Computed values

Ag₂Bi₂O₂SSe in P4mm, #99, phosphorus substituting for sulfur, site fraction 1/4; r²SCAN+D3(BJ)-ATM; substitution energy 1.99 eV
ZrIr₂In in P4/mmm, #123; r2SCAN; electronic density of states near the Fermi level (within about 0.4 eV) 0.340 states/eV per atom
WMo₂S₅Te in P3m1, #156, neutral sulfur vacancy (site 1 of 5), 36-atom supercell; r²SCAN+rVV10; mean radial displacement of the defect's first coordination shell (positive outward) -0.040 angstrom; maximum host-atom displacement 0.053 angstrom
Ag₂Cu₇(110) surface in Immm, #71, 8.4 Å thin film; r2SCAN; surface energy 1.33 J m⁻²
SrMg₂Au(110) surface in Cmcm, #63, 8.2 Å thin film; r2SCAN; surface energy 0.82 J m⁻²
Pb₃S₂Se(100) surface in Immm, #71, 10.5 Å thin film; HSE06; calculated lowest direct bandgap 0.449 eV
Nb₆WMo₅(001) surface in Immm, #71, 13.6 Å thin film; r2SCAN; electronic density of states near the Fermi level (within about 0.2 eV) 0.833 states/eV per atom
Ti3In in Pm-3n, neutral Ti vacancy, 32-atom cell, In-rich; PBEsol; ΔEf 1.86 eV
MoPt₃ in P4/mmm, #123, manganese substituting for molybdenum, site fraction 1/9; vdW-DF-C09; electronic density of states near the Fermi level (within about 0.4 eV) 0.829 states/eV per atom; DOS spin polarization near EF 2.21 %
Fr2ScInCl6 in Fm-3m; r2SCAN; V/N 33.7 A^3/atom
anatase TiO2 in I41/amd, (110) surface, 6.7 Å film; LDA; E_vac − E_VBM 6.75 eV; vs experiment: TiO2 (anatase, I41/amd): ionisation energy = 7.3 eV (valence band maximum relative to vacuum)
Sc₄ZrN₄ in I4/m, #87; PET-MAD-S 1.6 (machine-learned potential); V/N 12.9 A^3/atom